Computed values

At the ωB97M-V/C-PCM//B3LYP-D4 level, the aqueous oxidation of the Si-Si bond of Si(SiH3)3-SiH3 (a cluster model of silicon) by H2O2 with NH3 (3 further explicit waters, etchant at 1 mol/L, its parts already together, multistep oxidation) (remark: this method missed its lab check) shows a Gibbs energy of the reactant complex relative to the separated reactants (25 °C) of 36.1 kJ/mol, a Gibbs energy of the intermediate relative to the separated reactants (with the bond whole, 25 °C) of 59.2 kJ/mol, a Gibbs energy of the second transition state relative to the separated reactants (Si-O forms, Si-Si breaks and O-O breaks, 25 °C) of 81.6 kJ/mol and a Gibbs energy of the product complex relative to the separated reactants (25 °C) of -437.7 kJ/mol.
At the PBEsol ΔSCF on r2SCAN+rVV10 geometries level, a C atom (in a molecule with no bond to the surface; bonded to 3 H and C; one of 3 alike) of intact adsorbed AlEt3 on H-covered Ru(0001) (θ = 1 ML, fcc sites) (areal coverage of 0.99 per square nanometer) (remark: its lab check passed, but had no case like this) shows a core-level C 1s binding energy (from the Fermi level, calibrated to one measured line) of 283.77 eV.
At the rev-vdW-DF2 level, an ordered monolayer of the alcohol C10H5F17O (R-OH → RO* + ½ H2, R = 1H,1H,2H,2H-perfluorodecyl) on clean Ag(111) (remark: not checked against measurements; a small difference, which magnifies errors) shows a reaction energy per added molecule (on going from 2.32 to 2.78 per nm², negative if favourable) of -0.6 eV and a reaction energy per added molecule (on going from 2.78 to 3.47 per nm², negative if favourable) of -0.1 eV.
According to r2SCAN with HSE06 band edges, Ru on Ti's site in rhombohedral BaTiO3 in R3m (remark: such peaks were too low in GaN) has an emission peak if radiative (hole capture at charge 0) of 1.36 eV.
According to DD-PBE0 on HSE06 geometries, Ca on Ga's site next to interstitial Ga in β-Ga2O3 in C2/m (charge +1, spin 1/2, on the Ga site with 6 O at a mean 2.00 Å, about C1 symmetry, nucleus: Ca with 6 O at 2.16 to 2.30 Å, part of the defect, 5.9 Å from the atom with the most spin) (remark: this charge is never the stable one) has a quadrupole coupling eQVzz/h of ⁴³Ca of -3.14 MHz and a net spin on the atom (in its Voronoi cell) of 0.000 electrons.
According to r2SCAN+rVV10, the reaction Cr* + 3 F* + 3 CH4(g) → Cr vacancy + Cr(CH3)3(g) + 3 HF(g) at a top Cr atom (originally bonded to 5 F) on CrF3(01-12), fivefold site (cell area 1.27 nm²) (remark: this method missed its lab check on which materials etch; includes a rearrangement of the surface) has an overall reaction energy per atom removed of 11.25 eV.
At the transition-state theory on r2SCAN+rVV10 level, the etch step (*N)Si(OH)3 + H2O(g) → *NH + Si(OH)4(g) (H2O breaking the last Si-N back bond, with a neighbouring group of the surface as the proton's relay; once the site has reacted with 2 H2O) on a-Si3N4 surface at coverages of 4.3 nm⁻² for NH2 and 4.3 nm⁻² for NH (four-coordinate Si site, Si-O = 1.63/1.64/1.64 Å and Si-N = 1.71 Å in the initial state, 1.71 Å bond dissociates, 1.16 nm² periodic cell) (remark: this method missed its lab check on barriers; a lower path may exist; its edge-sharing tetrahedra may be unusually reactive; one patch of a glass that a learned potential made; one site of one small amorphous model; the surface is metastable, as it has a lower form) shows a log10 of the rate of crossing the barrier in s⁻¹ (from the gas at 1 Torr, per free site, 25 °C) of -48.9, a log10 of the rate of crossing the barrier in s⁻¹ (from the gas at 1 Torr, per free site, 250 °C) of -27.0, a log10 of the rate of crossing the barrier in s⁻¹ (from the gas at 1 Torr, per free site, 600 °C) of -15.2, a log10 of the rate constant of crossing the barrier in s⁻¹ (from the adsorbed state, 25 °C) of -48.6, a log10 of the rate constant of crossing the barrier in s⁻¹ (from the adsorbed state, 250 °C) of -22.3 and a log10 of the rate constant of crossing the barrier in s⁻¹ (from the adsorbed state, 600 °C) of -8.2.
At the DD-r2SCAN level, Be on Si's site next to N on C's site in 4H-SiC in P63mc (in its lowest form at each charge) (remark: not checked against measurements) shows a lowest principal value of the elastic dipole (positive if it expands the crystal) (charge -1, Fermi level at the valence band top) of -7.5 eV, a middle principal value of the elastic dipole (positive if it expands the crystal) (charge -1, Fermi level at the valence band top) of -7.5 eV and a highest principal value of the elastic dipole (positive if it expands the crystal) (charge -1, Fermi level at the valence band top) of -0.9 eV.
At the LAK on r2SCAN geometries level, an O atom (bonded to 4 In; 3.56 Å from the defect) at an O vacancy (charge +2; the missing O was bonded to 3 In and 1 Ga; nearest metals In at 2.1 Å, In at 2.2 Å, In at 2.6 Å, Ga at 2.6 Å and In at 3.6 Å) in In-Ga-O in the amorphous phase (In:Ga at. ratio 3:1) (remark: such values missed their lab check; a learned potential made the glass) shows a quadrupole coupling C_Q of ¹⁷O of 2.37 MHz.
According to HSE06, the Mg–Mg complex (Mg_Al–Mg_Al) in α-Al2O3 (charge -1, spin 1/2, about C1 symmetry, nucleus: Al with 6 O at 1.83 to 2.01 Å, 1.83 Å from the atom with the most spin) has a quadrupole coupling eQVzz/h of ²⁷Al of 2.86 MHz, a field-gradient asymmetry η of 0.89, a net spin on the atom (in its Voronoi cell) of -0.008 electrons, a net s spin on the atom (in its PAW sphere) of -0.003 electrons, a net p spin on the atom (in its PAW sphere) of -0.005 electrons and a net d spin on the atom (in its PAW sphere) of -0.002 electrons.
At the HSE06 on r2SCAN geometries level, a Ga atom (with a share of the trapped electrons; neighbours O at 1.90, 1.91 and 1.97 Å; nearest metal Zn at 2.46 Å; 2.39 Å from the defect) at interstitial H (charge -1; as a hydroxyl; nearest metals Ga at 2.4 Å, Ga at 2.5 Å, Zn at 2.8 Å, Ga at 2.9 Å and Ga at 3.0 Å) in Ga-Zn-O in the amorphous phase (Ga:Zn at. ratio 5:1) (remark: such values missed their lab check; a learned potential made the glass; metals trap two of the electrons; includes a lasting rearrangement of the glass) shows a quadrupole coupling C_Q of ⁷¹Ga of -31.8 MHz and a field-gradient asymmetry η of 0.32.
At the r2SCAN on HSE06 geometries level, Ge on Ga's site next to interstitial F in wurtzite GaN in P63mc (charge +1, spin 1/2, about C1 symmetry, nucleus: Ga with 4 N at 1.95 to 1.97 Å, 2.65 Å from the atom with the most spin) (remark: this charge is never the stable one; the isotropic part lacks core polarization; in a test radical the isotropic part was over 25% off the all-electron value) shows an isotropic ⁶⁹Ga hyperfine coupling a of -34.6 MHz and an axial ⁶⁹Ga hyperfine coupling b (A∥ = a + 2b) of 0.77 MHz.
According to r2SCAN ΔSCF on r2SCAN+rVV10 geometries, an N atom (in C4H10N; bonded to 2 C, and to Ti of the surface) of the adsorbed product of the step SiH2(NEt2)2 → SiH2(NEt2)* + NEt2* on clean (100) surface of TiN (areal coverage of 0.86 per square nanometer) (remark: its lab check passed, but had no case like this; the program warned about the relaxation's electronic state; the product may have lower forms) has an initial-state part of the N 1s shift (relative to the substrate's own line) of -0.32 eV.
At the r2SCAN molecular dynamics level, the recoil ejection of AlH from the surface of H/Al(111) at a coverage of 7.3 atoms/nm² (kick along the outward normal to the group AlH as a whole, which has 2 Al-Al and 3 Al-H bonds to the surface and whose Al lies 1.58 Å below the highest atom, 0.83 nm² cell at 0 K, one trajectory after a recoil of 3.967 eV, the departing fragment being the kicked atoms with any ligands that hung on them, less any that have broken away) (remark: the fragment may still share charge with the slab where its flight was stopped) shows a force pulling the departing fragment back (at 10.15 fs) of 2.11 eV/Å, a force pulling the departing fragment back (at 21.87 fs) of 2.91 eV/Å, a force pulling the departing fragment back (at 37.5 fs) of -0.37 eV/Å, a force pulling the departing fragment back (at 55.28 fs) of -0.13 eV/Å and a force pulling the departing fragment back (at 72.87 fs) of 1.11 eV/Å.
At the r2SCAN+rVV10 on r2SCAN geometries level, an In atom dissolved interstitially in amorphous Ta3N5 (charge q = +1, E_F − E_VBM = E_g/2, mean of the per-cell minimum-energy sites) (remark: not checked against measurements; a learned potential made the glass; charge or spin leaves the guest in some cells) shows a solution energy (against bulk In) of -0.73 eV and a solution energy (against a free In atom) of -3.37 eV.
At the r2SCAN on HSE06 geometries level, the H–S complex (H_i–S_N) in B1 N1 in #216 (charge +1, spin 1/2, about Cs symmetry, nucleus: S with 4 B at 1.72 to 1.80 Å, part of the defect, 1.72 Å from the atom with the most spin) (remark: this charge is never the stable one) shows a quadrupole coupling eQVzz/h of ³³S of -3.49 MHz and a net spin on the atom (in its Voronoi cell) of 0.031 electrons.
At the rev-vdW-DF2 level, an ordered monolayer of the alkyne C6H10 (R-C≡CH → RCC* + ½ H2, R = butyl) on bare Au(111) (remark: this kind of calculation missed its lab check; without the herringbone reconstruction) shows a packing density with the lowest energy per molecule (out of 3.92, 4.58 and 5.49) of 3.92 molecules/nm².
According to RPBE//rev-vdW-DF2, atomic Cl on AlCl-precovered Rh(111) (9.9 AlCl/nm²) (A = 1.01 nm²) (remark: the same calculation in rev-vdW-DF2 missed its lab check on clean surfaces; the layer rearranges into a higher form than its reference, and a lower one may exist) has an adsorption energy (negative if bound) of -0.76 eV and a change in adsorption energy from the clean surface (positive if weaker) of 2.19 eV.
According to RPBE, C1 Ta1 in #225 (under uniaxial tension along [111], all other stress components relaxed) (remark: past the first instability in r2SCAN) has a true tensile stress (at 27.5% tensile strain) of 78.5 GPa, a true tensile stress (at 30% tensile strain) of 79.4 GPa, a true tensile stress (at 32.5% tensile strain) of 79.5 GPa, a true tensile stress (at 35% tensile strain) of 79.2 GPa, a true tensile stress (at 37.5% tensile strain) of 78.9 GPa and a true tensile stress (at 40% tensile strain) of 77.3 GPa.
At the DD-PBE0 level, amorphous indium aluminum zinc oxide (In:Al:Zn = 3:1:2 in atomic ratio) with interstitial hydrogen (remark: a learned potential made the glass; not checked against measurements; some of its traps are shallow in r2SCAN, and may ionise in a larger cell) shows a standard deviation over sites of the energy as a hydroxyl beside two trapped electrons less that as a hydride (charge -1) of 0.34 eV.
According to LC-ωPBE-D3(BJ)/SMD//B3LYP-D4, the Ge(OH)3-SiH3 + HF2⁻ + NH4⁺ reaction (aqueous, Ge-Si cleavage, SiGe cluster model) (reactants plus 3 explicit H2O, preformed etchant complex conc. 1 M, associative mechanism) (remark: this method missed its lab check; ωB97M-V's barriers for Ge and SiGe are far above those from measured etch rates) has a Gibbs energy barrier at 25 °C (largest rise from the reactants or any minimum reached first) of 175.9 kJ/mol and a log10 of the Eyring rate per bond in s⁻¹ (25 °C, 1 mol/L of preassociated etchant) of -18.0.
At the r2SCAN level, Ga migration by the interstitial mechanism in CaF2 in Fm-3m (path: the lowest for long-range travel, charge +3) (remark: depends on the cell's size; not checked against measurements) shows a lowest principal value of the saddle's elastic dipole less the ground state's orientation average (positive if it expands the crystal) of 0.6 eV, a middle principal value of the saddle's elastic dipole less the ground state's orientation average (positive if it expands the crystal) of 3.3 eV and a highest principal value of the saddle's elastic dipole less the ground state's orientation average (positive if it expands the crystal) of 20.7 eV.
According to HSE06 ΔSCF on r2SCAN+rVV10 geometries, a surface Zn atom (bonded to O and 2 F, and to O of the adsorbate; 0.3 Å below the adsorbate-free surface's top heavy atom) beside intact adsorbed hexafluoroacetylacetone (enol) on ZnO(10-10) (wurtzite), fluorinated, 11.9 F per square nanometre (areal coverage of 0.75 per square nanometer) (remark: its lab check passed, but had no case like this; the surface is metastable, as it has a lower form; at best metastable, as a reacted form is lower; a bond of the surface opens) has a core-level Zn 2p3/2 binding-energy shift (relative to the substrate's own line) of 0.71 eV.
According to HSE06 on r2SCAN geometries, an O atom (bonded to 2 In and 1 Ga; 2.39 Å from the defect) at interstitial H (charge -1; as H on metal; nearest metals Ga at 1.8 Å, In at 2.0 Å, In at 2.7 Å, Ga at 3.2 Å and In at 3.4 Å) in In-Ga-O in the amorphous phase (In:Ga at. ratio 1:2) (remark: such values missed their lab check; a learned potential made the glass; usually not the lowest form at this charge) has a quadrupole coupling C_Q of ¹⁷O of 4.42 MHz.
At the HSE06 on r2SCAN geometries level, an O atom (bonded to 1 In and 2 Ga; 2.78 Å from the defect) at an O vacancy (charge 0; the missing O was bonded to 1 In and 2 Ga; nearest metals Ga at 1.4 Å, In at 1.7 Å, Ga at 2.6 Å, Ga at 3.5 Å and Ga at 3.5 Å) in In-Ga-O in the amorphous phase (In:Ga at. ratio 1:5) (remark: such values missed their lab check; a learned potential made the glass; includes a lasting rearrangement of the glass) shows a quadrupole coupling C_Q of ¹⁷O of 5.95 MHz.
At the DD-RSH-CAM level, a Pt dopant on a Ga site (Pt_Ga) in Al3 Ga1 P4 in #215 (atomically ordered alloy) shows a distance from the Pt atom to its nearest neighbour, P (charge -1) of 2.35 Å, a displacement of the Pt atom from the lattice site (charge -1) of 0.17 Å, a distance from the Pt atom to its nearest neighbour, P (charge -2) of 2.35 Å and a displacement of the Pt atom from the lattice site (charge -2) of 0.01 Å.
At the r2SCAN+rVV10 level, the etch step *Ga + *OH + HCl(g) + H2O(g) → *Ga-Cl + H2O(g) + H2O(g) (HCl turning OH into H2O, with H2O as the proton's relay) on (110) surface of GaAs capped with one OH on each top-layer Ga and one H on each top-layer As (cell area 1.35 nm²) (remark: the saddle covers only a later part of the step; the saddle may be that of another motion; the surface is metastable, as it has a lower form) shows a Ga-Cl distance at the transition state (a bond that the reaction forms) of 3.61 Å, a O-H distance at the transition state (a bond that the reaction forms, shorter of two) of 1.04 Å, a O-H distance at the transition state (a bond that the reaction forms, longer of two) of 1.56 Å, a Cl-H distance at the transition state (a bond that the reaction breaks) of 1.87 Å, a O-H distance at the transition state (a bond that the reaction breaks) of 1.03 Å and a O-Ga distance at the transition state (a bond that the reaction breaks) of 1.86 Å.
At the HSE06 at r2SCAN's lattice level, C on P's site next to a vacancy of P in zinc-blende InP in F-43m (charge +2, Cs symmetry) shows a mean distance from C to 3 In neighbours (for the defect's C, 64-site cell, one k-point) of 2.201 Å.
At the PBEsol on HSE06 geometries level, an Au dopant on an Al site (Au_Al) in wurtzite AlN in #186 (charge 0, spin 1, about C1 symmetry, nucleus: Al with 4 N at 1.88 to 1.90 Å, 3.12 Å from the atom with the most spin) shows a quadrupole coupling eQVzz/h of ²⁷Al of 3.15 MHz and a net spin on the atom (in its Voronoi cell) of 0.003 electrons.
At the rev-vdW-DF2 level, an isolated Na adatom on single-layer WS2 (remark: the same calculation in r2SCAN+rVV10 missed its lab check on barriers) shows a hopping diffusion barrier in the easiest direction of 0.054 eV.
According to HSE06, Ti on Hf's site next to interstitial F in monoclinic HfO2 in P21/c (charge -2, spin 1/2, about C1 symmetry, nucleus: Ti with 7 O at 1.97 to 2.39 Å, part of the defect and with the most spin) (remark: transition-metal guests' couplings missed their lab check; much of the isotropic part may be the PAW potential's error; the orbital term is left out, and may be large) has an isotropic ⁴⁷Ti hyperfine coupling a of 41.6 MHz.
According to r2SCAN-D4//ωB97X-D3(BJ), the gas-phase dissociative electron attachment e⁻ + Pt(CO)2(py) → Pt(CO)(py)⁻ + CO (py: pyridine) (remark: not checked against measurements) has a thermochemical threshold energy at 0 K of -0.06 eV.